Hf₂SSe₂SnTe₃ [P1]; r2SCAN+D3(BJ) (remark: doubtful: the cell and its end members may not have kept one structure); energy of mixing from Hf2SnSSe5 and Hf2SnSTe5 in the Cm structure: 11.06 meV/atom